Simulation summary

Calculations on the reaction Si-H* + SiH2(NEt2)2 → Si-SiH2(NEt2)* + HNEt2 (ligand exchange on a hydrogen-ended surface) on Si(100)-(2×1) with H-Si-Si-H surface dimers (in-plane supercell area 1.18 nm²) with ωB97M-V//r2SCAN+rVV10 (remark: not checked against measurements; a higher saddle may lie on the way; a lower path may exist; crowded by its periodic images; the by-product is still bonded; the saddle covers only part of the step; the saddle may be that of another motion) yield an energy barrier of the reverse surface reaction, from adsorbed products of 0.18 eV. Calculations on the etch step (*O)SiF3 + HF(g) + HF(g) → *OH + HF(g) + SiF4(g) (HF breaking the last Si-O back bond, with a second HF as the proton's relay; once the site has reacted with 1 HF) on F/SiO2(0001) (α-quartz, F coverage 9.7 nm⁻²) (A_cell = 1.44 nm²) with HSE06-D3(BJ)//r2SCAN+rVV10 (remark: r2SCAN+rVV10 missed its lab check on barriers; a higher saddle may lie on the way; the saddle covers only a later part of the step; the saddle covers only part of the step) yield a backward activation energy E_a,b (adsorbed products as reference) of 1.80 eV. Calculations on a Si dangling bond (backed by two Si and one O) near the interface of SiO2 on Si(001) (model 3) (0.7 Å into the Si from interface 2, total charge 0, reaction: Si• + H2O → Si-OH + H) with LC-ωPBE (remark: one path at one site in one model; the released atom ends up bonded, not free; an end point may not be fully relaxed; more than one step, with one saddle converged; the path dips below its end; not checked against measurements) yield an E_TS − E_FS of 0.87 eV.